| Compound | Space group | Case | Functional | Calculated band gap [eV] |
|---|---|---|---|---|
| ZrSnSe4 | P2/m, monoclinic | - | HSE03 | 0.00 |
| PtS2 | - | sheet, two layers, parallel, S over S | HSE06@PBE | 2.12 |
| HgMgS2 | P63mc | - | HSE06@PBE | 1.72 |
| diamond-cubic germanium | - | - | HSE | 0.30 |
| rocksalt magnesium sulphide | - | - | GGA-PBEsol | 2.73 |
| Sn2Ge2SeSTe2 | Pm | 1 + 1 superlattice | HSE06@PBE | 0.81 |
| Zn2PI | - | sheet, two layers, turned 180°, I over P | PBE+D3 | 0.72 |
| In4AsPSb2 | Pm, monoclinic | superlattice with a 1 + 1 repeat | r²SCAN | 0.00 |